Within r²SCAN+SOC, a (101) slab of HfTi2Si2 in P4/mbm (7.5 Å thin film) is found to have a vacuum work function of 3.76 eV. Within HSE06, the point defect Pb_i^{0} in Ba3Ti2PbO9 in Amm2 (30-atom host supercell, chemical potentials taken from the elemental phases) (remark: doubtful: it includes the strain energy of another functional's geometry) is found to have a formation energy E_f of 8.82 eV. Au substituting for Ni in NiAgCu2 in P4/mmm (1 in 8) was studied in r2SCAN, where its DOS near E_F (about ±0.4 eV) equals 0.582 states/eV per atom. Within PBEsol, a (100) slab of HfVO4 in C2/m (12.1 Å thin film) is found to have an E_vac − E_CBM of 4.27 eV. Ti6NO2 in P-31m was studied in PBEsol+DMFT, where its largest screened d-shell local moment in the paramagnetic phase equals 0.112 μB and its maximum instantaneous local moment of a d shell equals 1.580 μB. TaW3S7Se in Pm was studied in optB88-vdW, where its DOS near E_F (about ±0.4 eV) equals 0.272 states/eV per atom. A (110) film of TaPt (about 9 Å thick ({11-22} on the underlying hexagonal axes), with Ni for the outermost Pt) was studied in PBEsol, where its vacuum work function equals 4.41 eV. The point defect Ga_Si in Mn5Si3-type Zr5Si3 (substituted fraction x = 1/12) was studied in r2SCAN, where its DOS near E_F (about ±0.4 eV) equals 0.478 states/eV per atom. Within PBEsol+U+SOC, a (100) slab of NdNi2P2 in I4/mmm (3.9 Å thin film) is found to have a magnetic moment per atom of 0.65 μ_B/atom. An atomically thin sheet of SnPt3S4Se4 in Cm (1-layer slab) was studied in LDA (remark: doubtful: it includes the strain energy of another functional's geometry), where its formation energy per atom equals -0.35 eV per atom. Within BEEF-vdW, a (100) thin film of Cr5Mn (parent-cubic {100} orientation, thickness of about 13 Å, with replacement of the outermost chromium by molybdenum) is found to have a DOS near E_F (about ±0.2 eV) of 0.950 states/eV per atom. Within HSE06, Fe2Al3Si in Fd-3m is found to have a formation energy per atom of 0.01 eV per atom.